Calculated properties

## wurtzite GaN (P63mc), Fe on Ga's site next to Ge on Ga's site, charge 0, spin 2, about C1 symmetry, nucleus: Fe with 4 N at 2.02 to 2.10 Å, part of the defect and with the most spin
DD-PBE0 on HSE06 geometries results
remark: transition-metal guests' couplings missed their lab check; the orbital term is left out, and may be large
⁵⁷Fe isotropic HFC constant: -13.6 MHz
anisotropic ⁵⁷Fe hyperfine coupling constant b (A∥ = a + 2b): 5.58 MHz

## amorphous Ga-Zn oxide (Ga:Zn = 5:1), O atom (bonded to 2 Ga and 2 Zn; to 1 Ga and 2 Zn without the defect; 3.89 Å from the defect) at an O vacancy holding two H (charge +2; as one H on metal and a hydroxyl; the missing O was bonded to 3 Ga; nearest metals Ga at 1.6 Å, Ga at 2.6 Å, Ga at 3.0 Å, Ga at 3.3 Å and Ga at 3.3 Å)
DFT (r2SCAN) results
remark: not checked against measurements; a learned potential made the glass; without the cell's charged background, about 0.2 eV higher per unit of positive charge; with the core hole its sign may differ
initial-state O 1s core-level binding energy shift relative to the O average in the defect-free film: 0.12 eV
change in the atom's initial-state O 1s binding energy on introducing the defect: 0.78 eV

## bare Al(111), band of the symmetric C-H stretch of CH3 bonded to N (one mode per cell) at the reacting site after the step SiMe3(NMe2) → SiMe3* + NMe2*, 1.1 nm² cell
r2SCAN+rVV10 results
remark: such values missed their lab check in r2SCAN+rVV10; the product may have lower forms
ν̃_harm: 2906 cm⁻¹
Morse estimate of the anharmonic vibrational wave number: 2771 cm⁻¹
harmonic frequency ω of the deuterated analog (D for H): 2089 cm⁻¹

## β-phase Si3N4(0001) at coverages of 6.0 NH2 nm⁻² and 6.0 NH nm⁻², reaction N-SiF3* + NH3 → N-SiF2(NH2)* + HF (co-reactant's ligand exchange; following N-H* + SiF4 → N-SiF3* + HF; the grafted Si is bonded to one NH of the surface), lateral cell size 1.50 nm²
RPBE//r2SCAN+rVV10 results
remark: not checked against measurements
initial-state adsorption energy ΔE_ads (negative if energetically favourable): 0.00 eV
reaction energy with reactants and products at infinite separation: 0.91 eV
reaction energy ΔEr before product desorption, referenced to the separated reactants: 0.39 eV
desorption energy E_des of the gaseous product: 0.52 eV

## indium zinc oxide (amorphous, 1 In per 1 Zn), Zn atom (bonded to 4 O at 1.93 to 2.08 Å), defect-free, melt-quenched sample 7
LAK on r2SCAN geometries results
remark: such values missed their lab check; a learned potential made the glass
⁶⁷Zn quadrupole coupling constant (C_Q): 21.9 MHz

## gallium zinc oxide (amorphous, 1 Ga per 1 Zn), Zn atom (bonded to 4 O; 3.76 Å from the defect) at an O vacancy (charge 0; the missing O was bonded to 3 Ga; nearest metals Ga at 1.5 Å, Ga at 1.9 Å, Ga at 2.1 Å, Zn at 3.2 Å and Zn at 3.6 Å)
LAK on r2SCAN geometries results
remark: such values missed their lab check; a learned potential made the glass; includes a lasting rearrangement of the glass
⁶⁷Zn quadrupole coupling constant (C_Q): -21.4 MHz

## H transfer to the surface (SiH4* → SiH3* + H*) on the Si-terminated TaSi2(10-12) slab with a preadsorbed Ta layer of 17.7 atoms nm⁻², lateral cell area: 1.53 nm²
harmonic transition-state theory on RPBE//rev-vdW-DF2 results
remark: the layer has a lower arrangement that the search missed
log10 γ at 300 °C, γ = reaction probability per gas-surface collision: 0.0

## pristine (110) surface of rutile TiO2, ordered monolayer of the carboxylic acid C3H6O2 (R-COOH → RCOO* + H*, R = ethyl, H* on a surface anion)
optB88-vdW on rev-vdW-DF2 geometries results
remark: this kind of calculation missed its lab check; sensitive to the slab's thickness; at one density or more, not every molecule is bonded to the surface; at one density or more, protons moved, so the layer isn't quite the equation's product
grafting density σ with minimum energy per molecule (σ = 2.61, 3.49 or 5.23): 2.61 molecules/nm²